DFT results

compound	symmetry	system	theory	remark	formation energy [eV]
Ca6AgGa5	Cmmm	Ca_i^{0} center, 36-atom cell, from the pure elements	PBEsol	doubtful	2.13
Ti4Ir2Co	R-3m	V_Ti^{0} center (7-fold site), 28-atom cell, from the pure elements	HSE06	doubtful: it includes the strain energy of another functional's geometry	3.31
TaAgS2	P6_3/mmc	V_Ta^{0} center, 32-atom cell, from the pure elements	PET-OMat-S (machine-learned potential)	-	4.16
Ba2Sr8Mg	P4/mmm	V_Sr^{0} center (site 2 of 3), 33-atom cell, from the pure elements	HSE06	doubtful: it includes the strain energy of another functional's geometry	0.96
CsZnInCl6	P312	V_Cl^{0} center, 27-atom cell, from the pure elements	SevenNet-l3i5+D3(BJ) (machine-learned potential)	-	1.92
FePt3	P63/mmc	neutral Fe vacancy, 24-atom cell, Pt-rich	HSE06	doubtful: it includes the strain energy of another functional's geometry	1.15
Rb2Si2Se5	C2/c	V_Se^{0} center (site 3 of 6), 36-atom cell, from the pure elements	r²SCAN	-	1.61
Zr4AlAs	P4/mcc	V_Zr^{0} center, 24-atom cell, from the pure elements	PBEsol	-	3.64
Ag6SnSb	P4/mmm	V_Sb^{0} center, 32-atom cell, from the pure elements	AM05	doubtful: it includes the strain energy of another functional's geometry	1.44
ordered Sn0.3125Ge0.5625Si0.125	Cm	V_Sn^{0} center (site 2 of 5), 48-atom cell, from the pure elements	HSE06	doubtful: it includes the strain energy of another functional's geometry	0.45
Na2LiRhH6	P-3m1	Li_i^{0} center, 60-atom cell, from the pure elements	rev-vdW-DF2	doubtful: it includes the strain energy of another functional's geometry	0.24
Ir3Ni5Si8	Cm	V_Ir^{0} center (6-fold site), 32-atom cell, from the pure elements	r²SCAN	-	2.61
ordered Ga0.5Al0.5BP2	Cm	P_Ga^{0} center, 32-atom cell, from the pure elements	r2SCAN+D3(BJ)	-	2.18
Sr4P2ClBr	P2/m	neutral Li interstitial, 32-atom cell, from the pure elements	SevenNet-l3i5 (machine-learned potential)	-	0.27
ZrSnS3Se	Pmn2_1	Sn_i^{0} center, 24-atom cell, from the pure elements	HSE06+D3(BJ)	doubtful: it includes the strain energy of another functional's geometry	-0.59
Mo2Rh5Co	Amm2	V_Mo^{0} center (site 2 of 2), 32-atom cell, from the pure elements	PBEsol	doubtful	2.81
K2IrO4	C2/m	neutral Ir vacancy, 28-atom cell, from the pure elements	r2SCAN+D3(BJ)-ATM	doubtful: it includes the strain energy of another functional's geometry	7.64
W5AlN6	P3m1	V_W^{0} center (site 1 of 5), 48-atom cell, from the pure elements	GAM	doubtful: it includes the strain energy of another functional's geometry	0.08
Fr2CdSe2	Ibam	V_Se^{0} center, 30-atom cell, from the pure elements	HSE06	doubtful: it includes the strain energy of another functional's geometry	3.03
CsNaHgTe2	I-4m2	Te_Hg^{0} center, 45-atom cell, from the pure elements	LDA	doubtful: it includes the strain energy of another functional's geometry	1.02
Pt4Sn	C2/c	neutral Sn vacancy, 30-atom cell, Pt-rich	HSE06	doubtful: it includes the strain energy of another functional's geometry	1.45
Ba2AlNbO6	P4/mmm	neutral Nb vacancy, 40-atom cell, from the pure elements	PBEsol	-	14.57
W2TiMoSe8	Pmm2	V_Se^{0} center (next to 2 Ti and 1 W), 24-atom cell, from the pure elements	MS-PBEl	doubtful: it includes the strain energy of another functional's geometry	1.64
In3AlNP3	Cm	V_P^{0} center (site 6 of 6), 48-atom cell, from the pure elements	PET-MAD-S 1.6 (machine-learned potential)	-	1.89
CaPbTi2O6	Amm2	Ti_Ca^{0} center, 40-atom cell, from the pure elements	HSE06	doubtful: it includes the strain energy of another functional's geometry	2.53
Ca4Mg3H14	P31m	neutral Ca vacancy (site 2 of 2), 63-atom cell, from the pure elements	MACE-MPA-0 (machine-learned potential)	-	3.23
CaAl2Si2	P6_3/mmc	V_Si^{0} center, 30-atom cell, from the pure elements	r²SCAN	-	1.85
ZrNb2Fe9	R-3m	neutral Nb vacancy, 36-atom cell, from the pure elements	r²SCAN	doubtful: it includes the strain energy of another functional's geometry	2.48
KVS2O8	C2/m	neutral V interstitial, 36-atom cell, from the pure elements	mBEEF	doubtful: it includes the strain energy of another functional's geometry	0.08
Sr4RuFeO8	Cmmm	neutral H interstitial, 28-atom cell, from the pure elements	HSE06	doubtful: it includes the strain energy of another functional's geometry	-0.70
Ti5TaIr2	P-4m2	V_Ti^{0} center (site 2 of 2), 32-atom cell, from the pure elements	PBEsol	-	2.69
Co2NiAgAl4	Cmmm	Ag_Al^{0} center, 32-atom cell, from the pure elements	PBEsol	-	1.37